Simulation summary

Crystal & Space group & System & Functional & Remark & Result \\
\hline
SiO$_2$ & No. 152 & α-quartz structure, in hydrostatic tension & RPBE & - & hydrostatic tensile stress (at 0.8% mean linear strain) 0.82 GPa; hydrostatic tensile stress (at 1.4% mean linear strain) 2.85 GPa; hydrostatic tensile stress (at 2% mean linear strain) 4.99 GPa; hydrostatic tensile stress (at 4% mean linear strain) 11.3 GPa; hydrostatic tensile stress (at 6% mean linear strain) 16.3 GPa; hydrostatic tensile stress (at 8% mean linear strain) 20.2 GPa \\
gas-phase dissociative electron attachment e⁻ + SeH(SMe) → Se(SMe) + H⁻ & - & - & ωB97M-V//ωB97X-D3(BJ) & not checked against measurements & thermochemical threshold energy at 0 K 2.00 eV \\
CH$_2$F$_2$ adsorbed on a bare anatase TiO$_2$(101) slab & - & coverage 0.86 per nm², intact & r2SCAN+rVV10 & - & net Bader charge on the adsorbate 0.01 e; vacuum level shift on adsorption -0.05 eV \\
hydroxylated alpha-phase Al$_2$O$_3$ (0001) with 15.3 × 10¹⁴ bridging OH groups per cm² & - & surface Al atom (bonded to 5 O; 1.4 Å below the adsorbate-free surface's top heavy atom) beside the adsorbed product of the step OH* + EtSH → SEt* + H2O, coverage 0.73 per nm² & PBEsol ΔSCF on r2SCAN+rVV10 geometries & its lab check passed, but had no case like this; its calibration, in a metal, may not carry over; the product may have lower forms & core-level Al 2p3/2 binding energy (from the vacuum level of the adsorbate-free surface, calibrated to one measured line) 77.70 eV \\